According to optB88-vdW//rev-vdW-DF2, the dissociation of adsorbed CCHCH2CCCHCHC to adsorbed CCH2CHC and CCHCHC on the Ru(0001) surface with CN preadsorbed at a coverage of 2.0 nm⁻² (A = 1.02 nm²) (remark: not checked against measurements; close to its periodic image, so may depend on the cell's size) has a reaction energy (each species adsorbed separately) of -0.41 eV.